Simulation summary

Formula, Case, Method, Remark, Bader charge of the reacting O atom at the transition state [e], Bader charge of the reacting Ga atom at the transition state [e]
amorphous InGaZnO4 slab with an areal density of 6.9 OH per nm², "etch step *Ga + *OH + HF(g) + HF(g) → *Ga-F + HF(g) + H2O(g) (HF turning OH into H2O, with a second HF as the proton's relay, with its F going to Ga), 1.16 nm² slab cell", r2SCAN+rVV10, "one patch of a glass that a learned potential made; the saddle covers only a later part of the step; the surface is metastable, as it has a lower form", -1.27, 1.97